{"formula": "GeSi₂", "sg": "C2/m", "case": "neutral germanium vacancy, 36-atom supercell, Ge-rich conditions", "xc": "GGA-PBE", "E_form [eV]": 3.3}
{"formula": "HfZr4N5", "sg": "C2/m", "case": "neutral Zr vacancy (site 2 of 2), 30-atom cell, from the pure elements", "xc": "vdW-DF-cx", "remark": "doubtful: it includes the strain energy of another functional's geometry", "E_form [eV]": 3.2}
{"formula": "Au2Ag", "sg": "P-3m1", "case": "neutral Ag vacancy, 27-atom cell, Ag-rich", "xc": "GGA-PBEsol", "E_form [eV]": 0.9}
{"formula": "Pt", "sg": "I4/mmm", "case": "neutral C interstitial, under -1% of biaxial strain in the (001) plane, 27-atom cell, from the pure elements", "xc": "SevenNet-l3i5 (machine-learned potential)", "E_form [eV]": 2.7}
{"formula": "Ga₅AlAs₆", "sg": "P3m1", "case": "neutral arsenic-on-gallium antisite defect (site 3 of 5), 36-atom cell, μ_i = μ_i(pure element)", "xc": "GGA-PBEsol", "remark": "doubtful", "E_form [eV]": 1.9}
{"formula": "In3Ga2As5", "sg": "Cm", "case": "neutral Ga vacancy (site 2 of 2), 30-atom cell, from the pure elements", "xc": "GGA-PBE", "E_form [eV]": 3.1}
{"formula": "TaWMo2S8", "sg": "Pmm2", "case": "neutral Ta-on-Mo antisite (site 1 of 2), 24-atom cell, from the pure elements", "xc": "rVV10", "E_form [eV]": -0.4}
{"formula": "CaV₂O₆", "sg": "C2/m", "case": "neutral interstitial hydrogen atom, 27-atom cell, μ_i = μ_i(pure element)", "xc": "GGA-PBE", "remark": "doubtful: it includes the strain energy of another functional's geometry", "E_form [eV]": 0.0}
{"formula": "antifluorite K₂Se", "case": "neutral interstitial copper atom, 24-atom supercell, Se-rich conditions", "xc": "GGA-PBEsol", "remark": "doubtful: it includes the strain energy of another functional's geometry", "E_form [eV]": 3.3}
{"formula": "NdLaTe₆", "case": "neutral neodymium vacancy in a sheet, 32-atom cell, μ_i = μ_i(pure element)", "xc": "PET-OMat-S (machine-learned potential)", "E_form [eV]": 5.5}
{"formula": "Cs4PCl", "sg": "Pmc21", "case": "neutral Cl-on-P antisite, 24-atom cell, from the pure elements", "xc": "GGA-PBE", "E_form [eV]": -2.4}
{"formula": "Sc₃BiO₆", "sg": "R3", "case": "neutral scandium vacancy (site 1 of 3), 40-atom cell, μ_i = μ_i(pure element)", "xc": "PET-OMat-S+D3(BJ) (machine-learned potential)", "E_form [eV]": 10.6}